Computed values

## Rb₄Al₅In (Imm2)
DFT-r2SCAN results
remark: doubtful: the cell and its end members may not have kept one structure
formation energy referenced to the I4/mmm phases of Rb₂In₃ and Rb₂Al₃: 15.18 meV per atom

## CaSc2Pd2 (P4/mbm), neutral H interstitial, 30-atom cell, from the pure elements
DFT-r2SCAN results
E_f: -0.70 eV

## Ga₃AlN₄ (Cm), (010) surface plane, film 4.7 angstroms in thickness
DFT-PBEsol results
surface energy per unit area: 2.10 J m⁻²

## GdInO₃ (P6₃cm), Zn_In center, 1 in every 6 substituted
DFT-r2SCAN results
total spin moment per cell: 43 μ_B
maximum site-projected spin moment: 6.926 μ_B

## SrNiSnGe₂ (I4mm), V_Sr× center, supercell size: 25 atoms
HISS results
density of states within about 0.4 eV of the Fermi energy: 0.308 states/eV per atom

## Hf₂SSe₃ (Pmn2₁), 2D sheet, 1L
DFT (LDA) results
electron affinity: 5.31 eV

## Ga₂Al (P4/mmm), (001) surface plane, film 18.4 angstroms in thickness
DFT (LDA) results
surface energy per unit area: 0.64 J m⁻²

## Ta₄CoP (I422), Ta_Co× center, supercell size: 24 atoms
DFT-r2SCAN results
average outward displacement of the defect's nearest neighbors: 0.081 angstrom
maximum host-atom displacement: 0.115 angstrom

## LiCu₂GaS₄ (Fmm2)
PET-OMat-S (machine-learned potential) results
cell volume per atom: 19.0 Å³ per atom

## HfTiCu (P4/mmm), (101) surface plane, film 11.7 angstroms in thickness
DFT-HSE06 results
density of states within about 0.2 eV of the Fermi energy: 0.535 states/eV per atom

## LaCu₂Zn₁₀ (P1̄), V_Cu× center, 26-atom simulation cell, with respect to the elemental phases
DFT-HSE06 results
remark: doubtful: it includes the strain energy of another functional's geometry
E_f: 1.11 eV

## Pb₆CdTe₇ (I4/mmm)
DD-PBE0 results
calculated largest energy gap near the Fermi level: 0.605 eV
calculated E_gap (HOMO-LUMO): 0.605 eV

## Co₄Ni₈Cu (C2/m), (100) surface plane, film 7.7 angstroms in thickness
DFT-PBEsol results
surface energy per unit area: 2.91 J m⁻²

## Sr₅Ca₃Ni₂S₁₂ (R32)
rSCAN results
calculated bandgap energy: 0.52 eV

## BaCdOS (P6₃mc), (112̄0) surface plane, film 8.3 angstroms in thickness
r2SCAN+D3(BJ) results
ionisation energy: 4.73 eV

## AlSCl, 2D sheet
DFT-PBEsol results
calculated largest energy gap near the Fermi level: 3.413 eV
calculated E_gap (HOMO-LUMO): 3.413 eV

## ScPd2Ag (P4/mmm), neutral Pd-on-Ag antisite, 32-atom cell, from the pure elements
DFT-PBEsol results
E_f: -1.25 eV

## ScTaO₄ (P2/m), Ta_Sc× center, 24-atom simulation cell, with respect to the elemental phases
r2SCAN+rVV10 results
E_f: 4.59 eV

## Mg2SeI2, sheet
DFT-HSE06 results
electron affinity: 3.29 eV

## Fe₅Co₇ (P3m1), Mn_Co center (site 7 of 7), 14.3% Mn-doped
HISS results
remark: doubtful: the cells may be in different spin or electronic states, so their differences needn't come from the stated change
density of states within about 0.4 eV of the Fermi energy: 0.353 states/eV per atom
spin polarization ratio near the Fermi energy: -40.12 %

## Ga2Al2NP3 (Cm), (010) surface, 5.5 Å film
TASK results
ionisation energy: 5.50 eV

## TiV₂WN₂ (Imm2), (010) surface plane, film 6.3 angstroms in thickness
DFT-r2SCAN results
density of states within about 0.2 eV of the Fermi energy: 0.771 states/eV per atom

## CuGeP2, (110) film, about 8 Å thick (on the ordered crystal's own axes), with Sb for the outermost P
DFT-r2SCAN results
work function Φ: 4.92 eV

## NbSn₂Se₆ (C2/m)
DFT (LDA) results
density of states within about 0.4 eV of the Fermi energy: 0.350 states/eV per atom